compound & symmetry & case & method & remark & result \\
\hline
SnBa$_{2}$O$_{4}$ & - & thin (001)-oriented layer, about 13 Å thick, with Pb for the outermost Ba & DFT (PBEsol) & - & ionization energy 5.2 eV \\
Bi2SeS2 & Pm & sheet, 2 layers & PBE+D3(BJ) & doubtful & electron affinity 5.4 eV \\
MoTaS$_{3}$Te & P3m1 & neutral vacancy on the tantalum sublattice, 24-atom cell & r2SCAN+D3(BJ) & - & density of states within about 0.4 eV of the Fermi level 0.358 states/eV per atom \\
SnTe2 & Pa-3 & (001) surface, 7.5 Å film & DFT (PBEsol) & - & ionization energy 4.3 eV \\
rock-salt ZrN & Fm-3m & (001) surface, 11.4 Å film & PET-OMat-S (machine-learned potential) & - & surface energy 1.2 J/m² \\
InBiSe$_{3}$ & R3m & - & GLLB-SC & doubtful & electron effective mass 0.26 electron masses \\
Ag$_{4}$PtIr$_{3}$ & P-6m2 & - & DFT (PBE) & - & density 15.55 g/cm³; mean distance to the nearest neighbour 2.754 Å; lattice constant a 5.524 Å; lattice constant c 4.862 Å; mean distance from Ir to its 12 nearest neighbours 2.834 Å; mean distance from Pt to its 12 nearest neighbours 2.837 Å \\
MoWS$_{2}$Se$_{2}$ & Cm & 2D slab, 1 layer & PBE+D3(BJ) & - & electron affinity 3.8 eV \\
AgAu(10-10) & R-3m & 4.2 Å film & DFT (PBE) & - & work function 4.8 eV \\
SnBeAs$_{2}$(11-20) & R3m & 4.0 Å film & DFT (PBE) & - & surface energy 0.5 J/m² \\
AlZnScO$_{4}$ & R3m & - & r2SCAN meta-GGA & - & electron effective mass 0.43 electron masses \\
ordered Hf$_{0.5}$Zr$_{0.5}$C(110) & P4/mmm & 9.3 Å film & DFT (PBEsol) & - & surface energy 1.9 J/m² \\
NaTl-type CdLi(111) & Fd-3m & 11.5 Å film & rSCAN & doubtful: it includes the strain energy of another functional's geometry & surface energy 1.2 J/m² \\
Ti$_{2}$C(11-20) & R-3m & 4.6 Å film & DFT (PBE) & - & calculated band gap 0.0 eV \\
HfMoCN & P3m1 & - & DFT-LDA & - & lowest optical phonon at the zone centre (negative if imaginary) 149.6 cm⁻¹ \\
In$_{4}$Au(100) & C2/m & 6.0 Å film & SevenNet-0 (machine-learned potential) & - & surface energy 0.3 J/m² \\
Sn$_{2}$In$_{3}$Ag$_{3}$ & P3m1 & lead substituting for indium (next to 9 In and 3 Sn), 1 in 12 & PET-OMat-S (machine-learned potential) & - & substitution energy 0.0 eV \\
Pb$_{2}$ZrHfBa$_{4}$O$_{12}$ & I4/mmm & - & PW91 & - & volume 16 Å³ per atom \\
IrRu(11-20) & R-3m & 6.8 Å film & PW91 & - & calculated band gap 0.0 eV \\
Ni(001) & Fm-3m & 8.8 Å film & DFT (PBEsol) & - & magnetic moment 0.7 μB per atom \\
PtTe$_{2}$ & P-3m1 & - & PBE+D3(BJ) & - & density of states within about 0.4 eV of the Fermi level 0.389 states/eV per atom \\
rutile MoO2 & P42/mnm & (100) surface, 4.7 Å film & DFT (PBE) & - & mean distance to the nearest neighbour 1.907 Å; distance between the film's outermost nuclei 4.277 Å; shortest distance between two atoms 1.900 Å \\
ordered Hf$_{0.5}$Ti$_{0.5}$O$_{2}$ & P2$_{1}$/m & neutral interstitial fluorine, 24-atom cell, from the pure elements & DFT (PBEsol) & - & formation energy -0.7 eV \\
SiC & Imm2 & neutral C vacancy, under +2.25% of biaxial strain in the (110) plane, 32-atom cell, Si-rich & WC & doubtful: it includes the strain energy of another functional's geometry & formation energy 3.7 eV \\